DFT results

At the HSE12s level, monoclinic Cs₂Cu₂HfSe₄ in C2 (remark: doubtful: it includes the strain energy of another functional's geometry) shows an E − E(C222 order, 100% unlike pairs) of 134.4 meV/atom.